Computed values

According to GGA-PBEsol, the point defect As$_{\mathrm{P}}$ in tetragonal Pd$_5$CdP in P4/mmm, No. 123 (sublattice concentration 1/4) has a substitution energy of 0.7 eV.
At the GGA-PBEsol level, the point defect Pd$_{\mathrm{Ir}}$ (site 1 of 3) in orthorhombic La$_2$ScIr$_4$Sb$_3$ in C222, No. 21 (sublattice concentration 1/12) shows a density of states N(E) averaged over approximately E$_F$ ± 0.4 eV of 0.639 states/eV per atom.
According to SCAN, a sheet of Sn3Se2S4 in P-1 (1 layer) (remark: doubtful: it includes the strain energy of another functional's geometry) has a formation energy from the elements of -0.4 eV atom⁻¹.
At the N12 level, monoclinic Pd$_7$AuIn$_4$ in Cm, No. 8 (two solute atoms far from each other) shows a density of states N(E) averaged over approximately E$_F$ ± 0.4 eV of 0.344 states/eV per atom.
At the GAM level, a neutral S vacancy (site 4 of 6) in a sheet of TiSnS3Se (36-atom cell) (remark: doubtful) shows an E$_{vac}$ − E$_{CBM}$ of 5.3 eV.
At the HSE level, the point defect V$_{\mathrm{Te}}^{0}$ (site 2 of 4) in triclinic Pb$_2$SnSeTe$_2$ in P1, No. 1 (relative to the pure elements, supercell of 24 atoms) (remark: doubtful: it includes the strain energy of another functional's geometry) shows an E$_{form}$ of 2.1 eV.
According to N12, a (001)-oriented surface of monoclinic Y$_3$Sc$_2$ in C2/c, No. 15 (slab thickness = 4.1 Å) has an E$_{vac}$ − E$_F$ of 2.9 eV.
At the r²SCAN level, the (11-20) surface of Cs2FeF6 in P-3m1 (6.1 Å film) shows a magnetic moment of 0.4 μB/atom.
According to optB88-vdW, a (10$\bar{1}$0)-oriented surface of hexagonal Ca$_3$RhGa$_3$Ge$_2$ in P$\bar{6}$2m, No. 189 (slab thickness = 5.9 Å) has an E$_{vac}$ − E$_F$ of 3.0 eV.
According to GGA-PBEsol, a (110) thin film of Zr$_3$Fe$_2$Cu (≈9 Å thick, Cu → Zn substitution at the outermost Cu sites) has a density of states N(E) averaged over approximately E$_F$ ± 0.2 eV of 0.819 states/eV per atom.
At the r²SCAN level, a (100)-oriented surface of orthorhombic Nb$_2$WTiO$_8$ in Cmmm, No. 65 (slab thickness = 3.4 Å) shows an average nearest-neighbor distance of 1.944 Å, a separation of the film's two opposite outermost atomic planes of 2.471 Å and a minimum distance between any two atoms of 1.883 Å.
According to r²SCAN, a (001)-oriented surface of tetragonal Pt$_8$Sn in I4/mmm, No. 139 (slab thickness = 7.9 Å) has an E$_{surf}$ of 1.8 J m⁻².
At the HSE12 level, cubic RuRh$_7$ in Fm$\bar{3}$m, No. 225 shows a density of states N(E) averaged over approximately E$_F$ ± 0.4 eV of 0.798 states/eV per atom.
At the r2SCAN+rVV10 level, monoclinic MnAsS$_4$ in C2/m, No. 12 shows a magnetic moment of 0.4 μB/atom.
According to v2-sregTM, a (010)-oriented surface of monoclinic InGa$_3$N$_2$Sb$_2$ in Cm, No. 8 (slab thickness = 9.5 Å) has an ionisation energy of 4.8 eV.
According to r2SCAN+rVV10, Ag3Bi3ZrS8 in R-3m has an electron effective mass m* of 0.26 m₀.